Q: What does DFT-PBEsol give for the InGaSbAs(11-20) surface in P3m1 (slab thickness = 4.4 Å)?
A: The valence band maximum below the vacuum level is 5.25 eV.

Task: estimate the PBE+D3 result for the (110) surface of chalcopyrite Ga2PAs in I-42d (9.8 Å film).
Answer: valence band maximum below the vacuum level 5.12 eV

Task: estimate the DFT (LDA) result for the MgCd2Te3(11-20) surface in P3m1 (slab thickness = 4.7 Å).
Answer: valence band maximum below the vacuum level 5.81 eV

Task: estimate the DFT (LDA) result for the hexagonal diamond silicon(11-20) surface in P6_3/mmc (film thickness: 11.4 Å, termination: H).
Answer: valence band maximum below the vacuum level 4.74 eV

Task: estimate the PBE0@PBE result for the CaGaGeH(11-20) surface in P3m1 (slab thickness = 8.3 Å).
Answer: valence band maximum below the vacuum level 4.64 eV

Task: estimate the DFT (LDA) result for the In4AlP3Sb2(11-20) surface in R3m (slab thickness = 8.6 Å).
Answer: valence band maximum below the vacuum level 5.14 eV

Q: What does hybrid DFT (HSE06) give for the SnGeO4(001) surface in P2_1/c (slab thickness = 9.8 Å)?
A: The valence band maximum below the vacuum level is 8.64 eV.

Q: What does rev-vdW-DF2 give for a sheet of WSeTe (remark: doubtful)?
A: The valence band maximum below the vacuum level is 5.55 eV.

Q: What does HSE06@PBE give for the (110) face of GaAs (gallium arsenide) (slab thickness = 16.3 Å)?
A: The valence band maximum below the vacuum level is 5.25 eV.
When it is measured, the ionisation energy is 5.5 eV (zinc blende, single crystal, (110) face, cleaved in UHV).

Task: estimate the hybrid DFT (HSE06) result for an atomically thin sheet of Be2PI in R3m (1 layer thick) (remark: doubtful).
Answer: valence band maximum below the vacuum level 5.73 eV

Task: estimate the DFT (LDA) result for the (110) surface of orthorhombic tridymite (SiO2) in C2221 (13.1 Å film).
Answer: valence band maximum below the vacuum level 6.71 eV
When SiO2 (amorphous) is measured, the ionisation energy is 9.4 eV.

Q: What does DFT-PBE give for the CaMgF4(010) surface in Cmmm (slab thickness = 3.6 Å)?
A: The valence band maximum below the vacuum level is 6.77 eV.

Q: What does DFT (LDA) give for the (111) face of Ge (germanium) (film thickness: 13.3 Å, termination: H)?
A: The valence band maximum below the vacuum level is 3.95 eV.

Task: estimate the HSEsol result for the KYC4(010) surface in C2/m (slab thickness = 9.7 Å).
Answer: valence band maximum below the vacuum level 6.32 eV

Task: estimate the DFT-PBE result for the In2SeS(100) surface in Pmn2_1 (slab thickness = 8.2 Å).
Answer: valence band maximum below the vacuum level 5.70 eV

Q: What does PBE+D3(BJ) give for the anatase-type tin dioxide(100) surface in I4_1/amd (slab thickness = 8.0 Å)?
A: The valence band maximum below the vacuum level is 6.80 eV.
In experiments on SnO2 (P42/mnm), the ionisation energy is 8.6 eV.

Task: estimate the revPBE result for the (100) face of HfO2 (hafnium oxide) in Pca2_1 (slab thickness = 5.3 Å).
Answer: valence band maximum below the vacuum level 7.10 eV

Task: estimate the DFT (LDA) result for the GaBP2(11-20) surface in R3m (slab thickness = 3.5 Å).
Answer: valence band maximum below the vacuum level 5.84 eV

Q: What does DFT-PBE give for the (110) surface of ScGaAl2N4 in P4mm (8.6 Å film)?
A: The valence band maximum below the vacuum level is 4.10 eV.

Task: estimate the DFT-PBE result for the Cs2PtCl3I3(11-20) surface in R3m (slab thickness = 16.1 Å).
Answer: valence band maximum below the vacuum level 5.99 eV

Q: What does WC give for the AuScO2(10-10) surface in P6_3/mmc (slab thickness = 8.4 Å)?
A: The valence band maximum below the vacuum level is 5.14 eV.

Task: estimate the r2SCAN+D3(BJ) result for an atomically thin sheet of WSSe in Cm (1 layer thick) (remark: doubtful).
Answer: valence band maximum below the vacuum level 5.49 eV

Q: What does DFT-PBEsol give for the Ge2STe(010) surface in Cm (slab thickness = 6.0 Å)?
A: The valence band maximum below the vacuum level is 4.81 eV.

Task: estimate the DFT (LDA) result for an atomically thin sheet of Sb2SeTe2 in Pm (2-layer stack) (remark: doubtful).
Answer: valence band maximum below the vacuum level 5.28 eV